First-principles data

DFT-PBEsol gives W2MoN3 (P-6m2) (+2% (0001) biaxial strain) a strain normal to the (0001) plane of -1.352 %. DFT-PBE gives GeSi3 (P3m1) (+3% biaxial strain in the (0001) plane) a strain normal to the (0001) plane of -0.803 %. rev-vdW-DF2 predicts that boron nitride (P-6m2) (+1.5% (0001) biaxial strain) has a strain normal to the (0001) plane of 0.046 %. DFT-PBE gives BaSrLaRuO6 (R3) (-3% (0001) biaxial strain) a strain normal to the (0001) plane of 6.412 %. PBE+D3(BJ) predicts that Ti2VS4Se2 (P3m1) (-1% biaxial strain in the (0001) plane) has a strain normal to the (0001) plane of 0.902 %. DFT-PBE gives Sc2AlGaO6 (R3) (+2.4% biaxial strain in the (0001) plane) a strain normal to the (0001) plane of -1.796 %. DFT-PBE predicts that Ni4GeSi3 (R3) (+0.5% biaxial strain in the (0001) plane) has a strain normal to the (0001) plane of -0.538 %. DFT-PBEsol predicts that C5Si (P3m1) (-0.75% (0001) biaxial strain) has a strain normal to the (0001) plane of 0.152 %. PBE+D3(BJ) gives Mo3VS4Se4 (P3m1) (+1% (0001) biaxial strain) a strain normal to the (0001) plane of -0.379 %. r²SCAN+rVV10 gives SnGeSb2Te5 (R3m) (-1.2% biaxial strain in the (0001) plane) a strain normal to the (0001) plane of 1.193 %. DFT (r2SCAN) gives La2In (P6_3/mmc) (+3% (0001) biaxial strain) a strain normal to the (0001) plane of -1.715 %. DFT-PBEsol gives Pb2GeS3 (P-3m1) (+1.2% (0001) biaxial strain) a strain normal to the (0001) plane of -1.159 %. DFT-PBE gives HfMoN2 (P-3m1) (+3% (0001) biaxial strain) a strain normal to the (0001) plane of -1.634 %. DFT-PBE gives AgCuCl2 (P3m1) (+3.6% (0001) biaxial strain) a strain normal to the (0001) plane of -3.465 %. DFT-PBE gives SnGe9Si6 (P3m1) (+2.4% (0001) biaxial strain) a strain normal to the (0001) plane of -0.734 %. DFT-PBEsol predicts that SiGe15 (P3m1) (+1% biaxial strain in the (0001) plane) has a strain normal to the (0001) plane of -0.412 %. DFT (r2SCAN) predicts that Cd3SSe2 (R3) (+3% (0001) biaxial strain) has a strain normal to the (0001) plane of -2.793 %. DFT-PBE gives K2ClBr (R-3m) (+0.8% (0001) biaxial strain) a strain normal to the (0001) plane of -0.771 %. DFT (LDA) predicts that Fe3Co3Si2 (R3m) (-1% biaxial strain in the (0001) plane) has a strain normal to the (0001) plane of 0.690 %. DFT-PBEsol gives GeSi3C3Sn (P3m1) (+3% biaxial strain in the (0001) plane) a strain normal to the (0001) plane of -1.390 %. DFT-PBEsol gives InGaPSb (P3m1) (-0.5% (0001) biaxial strain) a strain normal to the (0001) plane of 0.228 %. DFT-PBEsol predicts that YbMg2Sb2 (P-3m1) (+0.75% (0001) biaxial strain) has a strain normal to the (0001) plane of -0.452 %. DFT-PBE gives Na2TaNbO6 (R3) (-1.5% (0001) biaxial strain) a strain normal to the (0001) plane of 1.068 %. DFT-PBEsol gives zinc sulfide (P6_3mc) (+1.5% (0001) biaxial strain) a strain normal to the (0001) plane of -0.954 %. DFT-PBEsol gives MgZn3S4 (P3m1) (+2% (0001) biaxial strain) a strain normal to the (0001) plane of -1.357 %. DFT-PBE gives HgZn3Se2Te2 (P3m1) (-1.5% (0001) biaxial strain) a strain normal to the (0001) plane of 0.961 %. DFT-PBE gives wurtzite beryllium telluride (-3.6% (0001) biaxial strain) a strain normal to the (0001) plane of 1.201 %. DFT-PBEsol predicts that Sc3InAlN5 (R3m) (+1% (0001) biaxial strain) has a strain normal to the (0001) plane of -0.453 %. DFT-PBE gives MgCr6Al2GaAs3 (P-6m2) (-0.5% (0001) biaxial strain) a strain normal to the (0001) plane of 0.210 %. DFT-PBE gives Cd7S6Se (R3m) (-1.5% biaxial strain in the (0001) plane) a strain normal to the (0001) plane of 1.259 %. DFT (r2SCAN) gives Al3PAsSb (P3m1) (-4.5% (0001) biaxial strain) a strain normal to the (0001) plane of 2.410 %. DFT-PBE predicts that CuPt-type InGaP2 (+1.5% (0001) biaxial strain) has a strain normal to the (0001) plane of -0.711 %.